{"formula": "BaHf2F10", "sg": "C2/c", "xc": "r2SCAN", "elastic stiffness constant C44 [GPa]": 12.4, "elastic stiffness constant C55 [GPa]": 49.1, "elastic stiffness constant C66 [GPa]": 19.8, "elastic stiffness constant C15 [GPa]": -11.0, "elastic stiffness constant C25 [GPa]": -4.7, "elastic stiffness constant C35 [GPa]": -10.9}
{"formula": "manganochromite (manganese chromite)", "xc": "r2SCAN+U shifted to the HSE06 gap", "direct optical absorption onset E_onset at 10 μm⁻¹ [eV]": 4.57, "direct-transition absorption coefficient α(589 nm) [per μm]": 0.00, "η_max of an ideal 0.5 μm thick solar cell (direct transitions only) [%]": 0.0}
{"formula": "vanadium disulfide (VS₂)", "sg": "Fmm2", "xc": "r2SCAN+rVV10", "average Bader volume per V atom [Å3]": 8.8, "average Bader volume per S atom [Å3]": 22.4}
{"formula": "NdFe₂Ge₂", "sg": "I4/mmm", "xc": "r2SCAN", "number of 5d electrons per neodymium atom in filled states": 2.3, "DOS-weighted average of E − EF over occupied Nd 5d states [eV]": -2.56, "number of 3d electrons per iron atom in filled states": 6.7, "DOS-weighted average of E − EF over occupied Fe 3d states [eV]": -2.70, "number of 4s electrons per germanium atom in filled states": 1.4, "DOS-weighted average of E − EF over occupied Ge 4s states [eV]": -9.13}
{"formula": "thorium sesquisulfide (Th₂S₃)", "sg": "Pnma", "xc": "r2SCAN", "average Th Bader charge [e]": 2.01, "average S Bader charge [e]": -1.34}
{"formula": "Ti4AuSnN2", "sg": "P-6m2", "xc": "r2SCAN", "unscreened Drude plasma energy [eV]": 3.22, "smallest principal Drude plasma energy ħω_p [eV]": 1.69, "lowest-energy plasmon [eV]": 14.85, "solar energy absorption of an opaque layer [%]": 41, "T_vis of a 10 nm film [%]": 19, "width of the hyperbolic region [eV]": 0.00}
{"formula": "FrIF2", "sg": "R-3m", "xc": "r2SCAN", "me* in the ab plane [m0]": 1.0, "electron mass parallel to the c-axis [m0]": 0.66}
{"formula": "Na₃U₂TaN₆", "sg": "C2/m", "xc": "r2SCAN", "calculated minimum direct energy gap [eV]": 0.68, "calculated Eg^SOC [eV]": 0.59}
{"formula": "Pd₄Pt₅Al₄", "sg": "I4/m", "xc": "r2SCAN", "partial DOS of Pd 4d states at EF per eV and Pd atom": 0.29, "partial DOS of Pt 5d states at EF per eV and Pt atom": 0.27, "partial DOS of Al 3p states at EF per eV and Al atom": 0.27}
{"formula": "Ge3Se4", "sg": "C2/m", "xc": "r2SCAN", "modulus of elasticity in shear [GPa]": 23.5, "Young's modulus of elasticity [GPa]": 61.1, "Poisson's ratio ν": 0.30, "ρ [g/cc]": 5.50, "B [GPa]": 50.7, "universal anisotropy index A^U": 0.49}
{"formula": "C₁₆H₁₈ClNO₂S", "sg": "P-1", "xc": "r2SCAN+rVV10", "CBM effective mass [m0]": 11.00}
{"formula": "KVO₂(SO₄)·H₂O", "sg": "P2₁2₁2₁", "xc": "r2SCAN", "elastic stiffness constant C44 [GPa]": 11.8, "elastic stiffness constant C55 [GPa]": 23.5, "elastic stiffness constant C66 [GPa]": 20.3}
{"formula": "Sc₄SnN₂S", "sg": "P-6m2", "xc": "r2SCAN", "remark": "metallic, and in good metals electrons carry most of the heat", "electronic thermal conductivity from the Wiedemann–Franz law at room temperature [W/(m·K)]": 30, "bulk-to-shear modulus ratio": 1.42, "longitudinal sound velocity [km/s]": 7.29, "vt [km/s]": 4.40, "average acoustic velocity [km/s]": 4.86, "θ_Debye [K]": 579, "minimum lattice thermal conductivity [W/(m·K)]": 1.4}
{"formula": "KRh₂As₂", "sg": "I4/mmm", "xc": "r2SCAN", "partial DOS of Rh 4d states at EF per eV and Rh atom": 0.34, "partial DOS of As 4s states at EF per eV and As atom": 0.006, "partial DOS of As 4p states at EF per eV and As atom": 0.32}
{"formula": "Sr₂Ag₅Ga₄", "sg": "Fmmm", "xc": "r2SCAN", "unscreened Drude plasma energy [eV]": 4.06, "smallest principal Drude plasma energy ħω_p [eV]": 3.73, "lowest-energy plasmon [eV]": 9.82, "Q_LSP (−ε′/ε″) at 633 nm": 0.73, "solar energy absorption of an opaque layer [%]": 33, "T_vis of a 10 nm film [%]": 29}
{"formula": "K2ZnSbH", "sg": "P21/m", "xc": "r2SCAN+rVV10", "electron effective mass at 2° from the c axis [m0]": 0.55, "electron effective mass along [010] [m0]": 0.61, "electron mass in a direction 2° away from the perpendicular to the b–c plane [m0]": 2.1}
{"formula": "SrNb₆O₁₆", "sg": "Amm2", "xc": "r2SCAN", "CBM effective mass [m0]": 0.79}
{"formula": "TaV₃Ru₄", "sg": "R-3m", "xc": "r2SCAN", "number of 5d electrons per tantalum atom in filled states": 3.8, "DOS-weighted average of E − EF over occupied Ta 5d states [eV]": -3.82, "number of 3d electrons per vanadium atom in filled states": 3.8, "DOS-weighted average of E − EF over occupied V 3d states [eV]": -2.51, "number of 4d electrons per ruthenium atom in filled states": 7.3, "DOS-weighted average of E − EF over occupied Ru 4d states [eV]": -3.50}
{"formula": "La6ON5", "sg": "C2/m", "xc": "r2SCAN", "DOS(EF) [per eV per atom]": 0.17}
{"formula": "La₃Y₂Ir₂", "sg": "C2/m", "xc": "r2SCAN", "imaginary part of the dielectric constant due to interband transitions at 0.5 eV": 66, "imaginary part of the dielectric constant due to interband transitions at 0.75 eV": 53, "imaginary part of the dielectric constant due to interband transitions at 1 eV": 44, "imaginary part of the dielectric constant due to interband transitions at 1.25 eV": 31, "imaginary part of the dielectric constant due to interband transitions at 1.5 eV": 23, "imaginary part of the dielectric constant due to interband transitions at 2 eV": 14}
{"formula": "LaAgTe₂", "sg": "Amm2", "xc": "r2SCAN with spin–orbit coupling", "spin splitting ΔEVB [meV]": 42, "energy separation of the spin-split conduction bands [meV]": 0.00, "spin-splitting parameter α of the conduction band [eV Å]": 0.20}
{"formula": "KCl₂", "sg": "C2/m", "xc": "HSE06", "calculated band gap [eV]": 3.72}
{"formula": "Y₃Mg₃Au₂Al", "sg": "P-62m", "xc": "r2SCAN", "remark": "metallic, and in good metals electrons carry most of the heat", "bulk-to-shear modulus ratio": 2.85, "longitudinal sound velocity [km/s]": 4.13, "vt [km/s]": 2.02, "average acoustic velocity [km/s]": 2.27, "θ_Debye [K]": 237, "minimum lattice thermal conductivity [W/(m·K)]": 0.56}
{"formula": "HgCr2O7", "sg": "P32", "xc": "r2SCAN+rVV10", "elastic stiffness constant C15 [GPa]": 0.0}
{"formula": "Ba₂CuAuP₂", "sg": "P-6m2", "xc": "r2SCAN+rVV10", "mean interband ε″ (800–2500 nm)": 4.4}
{"formula": "NaGaP", "sg": "C2/m", "xc": "r2SCAN", "E(VB) − E(VB−1) [eV]": 0.82}
{"formula": "Sc₂ZnC", "sg": "P6₃/mmc", "xc": "r2SCAN", "imaginary part of the dielectric constant due to interband transitions at 3 eV": 7.7, "imaginary part of the dielectric constant due to interband transitions at 5 eV": 5.0}
{"formula": "Pd₄Au₃Bi₂", "sg": "C2/m", "xc": "r2SCAN", "CIELAB lightness L*": 79, "colour parameter a*": 1, "CIELAB yellow-blue coordinate b*": 6, "chroma (C*ab)": 6}
{"formula": "Sr₄Ca₄Mn₅Fe₃O₂₄", "sg": "P1", "xc": "r2SCAN+U", "average Bader volume per Sr atom [Å3]": 14.4, "average Bader volume per Ca atom [Å3]": 11.3, "average Bader volume per Mn atom [Å3]": 6.6, "average Bader volume per Fe atom [Å3]": 6.6, "average Bader volume per O atom [Å3]": 11.6}
{"formula": "SrTiGeO5", "sg": "C2/c", "xc": "r2SCAN", "nearest-neighbour bond length d(Ge–O) [Å]": 1.76, "nearest-neighbour bond length d(Ti–O) [Å]": 1.88, "nearest-neighbour bond length d(Sr–O) [Å]": 2.46}
{"formula": "NaCu₂NbS₄", "sg": "Ama2", "xc": "HSE06", "calculated minimum direct energy gap [eV]": 2.72, "calculated Eg^SOC [eV]": 2.69}
{"formula": "MgInNpBr6", "sg": "P-31c", "xc": "r2SCAN+U", "energy above hull (E_hull) [meV per atom]": 49, "ρ [g/cc]": 4.39}